Calculated properties

[r2SCAN+rVV10 with HSE06 band edges] tetragonal Ba4As2O(101) deposited on rock-salt MgO(100): valence offset (film less substrate) = 3.11 eV, conduction offset (film less substrate) = -2.45 eV
[r2SCAN+rVV10 with HSE06 band edges] rhombohedral MgCN2(01-12) deposited on rhombohedral InGaZnO4(11-20): valence offset (film less substrate) = 0.617 eV, conduction offset (film less substrate) = 2.66 eV
[r2SCAN+rVV10 with HSE06 band edges] hexagonal Ba4Ta2O9(0001) deposited on hexagonal perovskite Ba5Ta4O15(0001): valence offset (film less substrate) = 0.159 eV, conduction offset (film less substrate) = 1.41 eV
[r2SCAN+rVV10 with HSE06 band edges] rhombohedral BaSiF6(11-20) deposited on tetragonal CdZnTe2(100) [zincblende (110)]: valence offset (film less substrate) = -5.21 eV, conduction offset (film less substrate) = 3.58 eV
[r2SCAN+rVV10 with HSE06 band edges] monoclinic InGa3N4(010) [wurtzite (11-20)] deposited on orthorhombic SrCO3(001): valence offset (film less substrate) = 1.49 eV, conduction offset (film less substrate) = -2.72 eV
[r2SCAN+rVV10 with HSE06 band edges] orthorhombic Ag2SiO3(010) deposited on cubic Na2S(110): valence offset (film less substrate) = 0.153 eV, conduction offset (film less substrate) = -1.41 eV
[r2SCAN+rVV10 with HSE06 band edges] orthorhombic BaNb2O6(010) deposited on cubic LuNiSb(110): valence offset (film less substrate) = -4.06 eV, conduction offset (film less substrate) = -0.0636 eV
[r2SCAN+rVV10 with HSE06 band edges] antifluorite K2S(110) deposited on rhombohedral RbHoSe2(10-14) (remark: 4f levels left out): valence offset (film less substrate) = -0.794 eV, conduction offset (film less substrate) = -0.00332 eV
[r2SCAN+rVV10 with HSE06 band edges] cubic SrO(100) deposited on tetragonal Ca4As2O(001): valence offset (film less substrate) = -2.54 eV, conduction offset (film less substrate) = 0.371 eV
[r2SCAN+rVV10 with HSE06 band edges] cubic AlP(110) deposited on γ-AgI(110): valence offset (film less substrate) = 0.152 eV, conduction offset (film less substrate) = 0.141 eV
[r2SCAN+rVV10 with HSE06 band edges] rhombohedral SrNiF6(11-20) deposited on SnSe(100) (Pnma): valence offset (film less substrate) = -3.30 eV, conduction offset (film less substrate) = -0.446 eV
[r2SCAN+rVV10 with HSE06 band edges] tetragonal SnO(001) deposited on orthorhombic Ta3I7(001): valence offset (film less substrate) = 0.587 eV, conduction offset (film less substrate) = -0.413 eV
[r2SCAN+rVV10 with HSE06 band edges] hexagonal CdS(11-20) deposited on tetragonal CuBSe2(110): valence offset (film less substrate) = -1.13 eV, conduction offset (film less substrate) = -1.29 eV
[r2SCAN+rVV10 with HSE06 band edges] cubic NaCl(100) deposited on tetragonal Si3Ge(112) [diamond structure (110)], coincidence cell 4: valence offset (film less substrate) = -3.19 eV, conduction offset (film less substrate) = 2.67 eV
[r2SCAN+rVV10 with HSE06 band edges] P4/nmm WO3(001) on I-42m Cu2WS4(001): valence offset (film less substrate) = -1.99 eV, conduction offset (film less substrate) = -2.63 eV
[r2SCAN+rVV10 with HSE06 band edges] cubic KCl(100) deposited on pyrite-type RuTe2(100): valence offset (film less substrate) = -2.02 eV, conduction offset (film less substrate) = 3.88 eV
[r2SCAN+rVV10 with HSE06 band edges] tetragonal Ga2AsP(001) [zincblende (100)] deposited on orthorhombic CuSbS2(001): valence offset (film less substrate) = 0.00514 eV, conduction offset (film less substrate) = 0.125 eV
[r2SCAN+rVV10 with HSE06 band edges] tetragonal PbTiO3(100) deposited on tetragonal HgI2(001): valence offset (film less substrate) = 0.143 eV, conduction offset (film less substrate) = 1.23 eV
[r2SCAN+rVV10 with HSE06 band edges] F-43m AlP(110) on F-43m BeS(110): valence offset (film less substrate) = 1.10 eV, conduction offset (film less substrate) = -0.712 eV
[r2SCAN+rVV10 with HSE06 band edges] hexagonal BN(0001) deposited on cubic InAs(111)A, coincidence cell 2: valence offset (film less substrate) = -2.54 eV, conduction offset (film less substrate) = 2.69 eV
[r2SCAN+rVV10 with HSE06 band edges] monoclinic Ga2O3(100) deposited on tetragonal Ga2AsP(100) [zincblende (110)]: valence offset (film less substrate) = -2.89 eV, conduction offset (film less substrate) = -0.485 eV
[r2SCAN+rVV10 with HSE06 band edges] tetragonal GeO2(100) deposited on tetragonal MgH2(100): valence offset (film less substrate) = -0.210 eV, conduction offset (film less substrate) = -1.34 eV
[r2SCAN+rVV10 with HSE06 band edges] monoclinic Pb2O3(10-2) deposited on trigonal SiO2(10-10): valence offset (film less substrate) = 1.41 eV, conduction offset (film less substrate) = -4.47 eV
[r2SCAN+rVV10 with HSE06 band edges] orthorhombic As2O5(100) deposited on cubic SnF3(100): valence offset (film less substrate) = -1.54 eV, conduction offset (film less substrate) = -1.72 eV
[r2SCAN+rVV10 with HSE06 band edges] cubic ZnS(110) deposited on cubic Mg2Ge(111), coincidence cell 3: valence offset (film less substrate) = -1.92 eV, conduction offset (film less substrate) = 1.06 eV
[r2SCAN+rVV10 with HSE06 band edges] tetragonal ZnF2(100) deposited on rhombohedral SrCN2(01-12): valence offset (film less substrate) = -4.16 eV, conduction offset (film less substrate) = -2.42 eV
[r2SCAN+rVV10 with HSE06 band edges] cubic ZnS(100) deposited on rosiaite-type PbSb2O6(10-12): valence offset (film less substrate) = 0.773 eV, conduction offset (film less substrate) = 0.962 eV
[r2SCAN+rVV10 with HSE06 band edges] cubic MgAl2O4(110) deposited on rhombohedral RbNdO2(10-14) (remark: 4f levels left out): valence offset (film less substrate) = -1.10 eV, conduction offset (film less substrate) = 1.38 eV
[r2SCAN+rVV10 with HSE06 band edges] F-43m ZnSe(110) on F-43m LiZnP(110): valence offset (film less substrate) = -0.911 eV, conduction offset (film less substrate) = -0.422 eV
[r2SCAN+rVV10 with HSE06 band edges] Fm-3m LiF(100) on I4/mcm SrS2(001), fit 2: valence offset (film less substrate) = -3.05 eV, conduction offset (film less substrate) = 6.42 eV
[r2SCAN+rVV10 with HSE06 band edges] cubic InAs(110) deposited on orthorhombic BaNb2O6(010): valence offset (film less substrate) = 3.17 eV, conduction offset (film less substrate) = -0.881 eV
[r2SCAN+rVV10 with HSE06 band edges] SiO2(100) (P41212) deposited on orthorhombic PbZrO3(100): valence offset (film less substrate) = -3.80 eV, conduction offset (film less substrate) = 0.224 eV